Within r2SCAN+rVV10, DyRhIn in P-62m, no. 189 is found to have a ρ of 10.19 g/cm^3, a decomposition energy ΔEd (compound minus competing phases) of 6 meV per atom and a N(EF) of 0.58 per eV per atom.
dolomite-type BaSn(BO₃)₂ was studied in HSE06 with spin-orbit coupling where it matters, at 300 K, where its conduction-band DOS effective mass from HSE06 equals 0.70 mₑ.
the BaPd₃Si(010) surface in Imma, no. 74 was studied in r2SCAN+rVV10, where its workfunction equals 2.40 eV.
WAl₆Ge in Pm-3, no. 200 was studied in r2SCAN, where its ρ equals 5.57 g/cm^3, its decomposition energy ΔEd (compound minus competing phases) equals 50 meV per atom, its cohesive energy equals 4.26 eV/atom and its N(EF) equals 0.31 per eV per atom.
Within r2SCAN, the Mn₃Co₄Al(100) surface in I4/mmm, no. 139 is found to have a workfunction of 4.54 eV.
Within band alignment (HSE06, as a correction to r2SCAN), the Cd(IO₃)F(110) surface in P2₁2₁2₁, no. 19 is found to have an electron barrier height Φe from cubic SiC calculated with HSE06 of 1.67 eV, a HSE06 VBO for holes coming from cubic SiC of 1.53 eV and a HSE06 barrier height min(Φe, Φh) from SiC (cubic) for the most stable surface orientation of 1.53 eV.
Within r2SCAN+U+rVV10, TaMo₂O₆ in P4₂nm, no. 102 is found to have a magnetic moment of 0.00 μB per atom.
Within the study of doping limits (r2SCAN, against HSE06's band edges), Ti₃Sn₇O₂₀ in Cmmm, no. 65 is found to have an n-type doping limit below the conduction band minimum of -0.34 eV and a p-type doping limit relative to the valence band maximum of 0.95 eV.
SmCuSn in P6₃mc, no. 186 was studied in r2SCAN, where its cell volume per atom equals 22.4 Å³/atom.
The (114) surface of MnCoGe4 in I4/m was studied in r2SCAN, where its surface energy σ equals 0.83 J m-2.
Within r2SCAN, Hg₃BeTe₄ in I-42m, no. 121 is found to have a ρ of 7.36 g/cm^3, a decomposition energy ΔEd (compound minus competing phases) of 18 meV per atom and a cohesive energy of 2.03 eV/atom.
Within the study of adsorption in HSE06 (starting from r2SCAN's structures), the gamma′-Cu₃Al(001) surface is found to have a HSE06 ΔE_ads(S) of -1.128 eV.
V₁₃Cr₃ in Amm2, no. 38 was studied in r2SCAN, where its formation energy per atom equals 0.03 eV/atom.
Within r2SCAN, the InRuO₄(11-1) surface in P2/c, no. 13 is found to have a valence band maximum below the vacuum level of 6.30 eV.
Lu₃HfN₄ in Cmmm, no. 65 was studied in r2SCAN, where its cell volume per atom equals 12.7 Å³/atom.
Within r2SCAN+rVV10, RbCu₄Se₃ in P4/mmm, no. 123 is found to have a compression modulus of 49 GPa.
the Fe₄AlGe(0001) surface in P3m1, no. 156 was studied in r2SCAN, where its surface energy σ equals 1.49 J m-2.
Cd₂GeTe₄ in I-4, no. 82 was studied in r2SCAN, where its cell volume per atom equals 33.8 Å³/atom.
Mn₃WO₆ in R-3, no. 148 was studied in r2SCAN+U, with HSE06's ε∞, where its static dielectric constant ε0 equals 29.5.
Within r2SCAN, Cu15Si4-type Li₁₅Ge₄ is found to have a magnetic moment of 0.00 μB per atom.
Within r2SCAN, Y₂Ti₂O₅S₂ in I4/mmm, no. 139 is found to have a shear modulus of elasticity of 67 GPa and a modulus of elasticity in tension of 175 GPa.
Within r2SCAN+U, ludwigite-type Ni₂GaO₂(BO₃) is found to have a maximum local moment m_max of 1.70 μB, a magnetization of 0.00 T and an energy advantage of parallel spin alignment over the best alternative arrangement of -5 meV per magnetic atom.
the Er₂(CN₂)NBr(201) surface in Cmmm, no. 65 was studied in r2SCAN+rVV10 (remark: 4f levels left out), where its CBM depth below vacuum (semi-local functional) equals 2.54 eV and its VBM depth below vacuum (semi-local functional) equals 4.69 eV.
KCrF₆ in R-3, no. 148 was studied in r2SCAN+U, where its calculated direct band gap equals 0.83 eV.
Within r2SCAN+rVV10, Ti₆C₅ in C2/m, no. 12 is found to have a formation energy per atom of -1.01 eV/atom.
Ba6ZrO8 in I4/mmm was studied in r2SCAN, where its shear modulus of elasticity equals 45 GPa and its modulus of elasticity in tension equals 114 GPa.
Ta₅VC₆ in C2/m, no. 12 was studied in r2SCAN+rVV10, where its compression modulus equals 320 GPa.
the Sn₅Se₇(001) surface in C2/m, no. 12 was studied in r2SCAN+rVV10, where its surface energy σ equals 0.25 J m-2.
Within r2SCAN, La₄ZrN₄ in P-3m1, no. 164 (NSP calculation) is found to have a formation energy per atom of -1.42 eV/atom.
Within r2SCAN, CaRh₃B₂ in P6/mmm, no. 191 is found to have a compression modulus of 207 GPa.
Within r2SCAN, the Mg₂ZnS₃(010) surface in Cmc2₁, no. 36 is found to have a surface energy σ of 0.58 J m-2.
Within r2SCAN, LiAg2PS4 in I-42m is found to have an Eb (hydrogenic donor) of 69.0 meV, a hydrogenic donor radius of 12.4 Å and an ε_static (point-charge screening) of 8.5.